r2SCAN predicts that tetragonal O<sub>2</sub>Sr (space group No. 139) has a clamped-ion permittivity ε<sub>∞</sub> computed with the r2SCAN functional of 3.10.

r2SCAN predicts that trigonal AlCOSc (space group No. 156) has a clamped-ion permittivity ε<sub>∞</sub> computed with the r2SCAN functional of 7.02.

r2SCAN gives trigonal Ba<sub>2</sub>IN (space group No. 164) a clamped-ion permittivity ε<sub>∞</sub> computed with the r2SCAN functional of 5.62.

r2SCAN gives CsInF4 (space group P4/mmm) a clamped-ion permittivity ε<sub>∞</sub> computed with the r2SCAN functional of 2.17.

r2SCAN predicts that KNbSe2 (space group P63mc) has a clamped-ion permittivity ε<sub>∞</sub> computed with the r2SCAN functional of 11.20.

r2SCAN predicts that tetragonal Ac<sub>2</sub>O<sub>2</sub>Te (space group No. 139) has a clamped-ion permittivity ε<sub>∞</sub> computed with the r2SCAN functional of 5.61.

r2SCAN predicts that tetragonal Cl<sub>6</sub>GeK<sub>2</sub> (space group No. 87) has a clamped-ion permittivity ε<sub>∞</sub> computed with the r2SCAN functional of 2.93.

r2SCAN gives rhombohedral Br<sub>3</sub>CsGe a clamped-ion permittivity ε<sub>∞</sub> computed with the r2SCAN functional of 5.17.

r2SCAN gives InAlN2 (space group Pna21) a clamped-ion permittivity ε<sub>∞</sub> computed with the r2SCAN functional of 5.50.

r2SCAN predicts that scheelite-type BiF<sub>4</sub>Li has a clamped-ion permittivity ε<sub>∞</sub> computed with the r2SCAN functional of 2.77.

r2SCAN gives monoclinic AlF<sub>7</sub>Hf (space group No. 4) a clamped-ion permittivity ε<sub>∞</sub> computed with the r2SCAN functional of 2.26.

r2SCAN predicts that triclinic Be<sub>2</sub>Cl<sub>6</sub>CsNa (space group No. 1) has a clamped-ion permittivity ε<sub>∞</sub> computed with the r2SCAN functional of 2.53.

r2SCAN gives hexagonal BCLi (space group No. 194) a clamped-ion permittivity ε<sub>∞</sub> computed with the r2SCAN functional of 10.11.

r2SCAN gives SiAsCl2 (space group C2/m) a clamped-ion permittivity ε<sub>∞</sub> computed with the r2SCAN functional of 4.01.

r2SCAN predicts that AgC2O2 (space group C2/m) has a clamped-ion permittivity ε<sub>∞</sub> computed with the r2SCAN functional of 4.25.

r2SCAN predicts that cubic ordered PbBr<sub>0.5</sub>Cl<sub>1.5</sub> (space group No. 224) has a clamped-ion permittivity ε<sub>∞</sub> computed with the r2SCAN functional of 4.51.